{"formula": "HfZrO4", "sg": "P-1", "case": "interstitial Cr (Cr(i)), an ordered alloy", "xc": "DFT (r2SCAN)", "distance between Cr and its nearest neighbor O in the +5 charge state [Å]": 1.74, "distance between Cr and its nearest neighbor O in the +4 charge state [Å]": 1.81, "distance between Cr and its nearest neighbor O in the +3 charge state [Å]": 1.91, "distance between Cr and its nearest neighbor O in the +2 charge state [Å]": 1.93, "distance between Cr and its nearest neighbor O in the +1 charge state [Å]": 1.96, "distance between Cr and its nearest neighbor O in the -3 charge state [Å]": 1.97}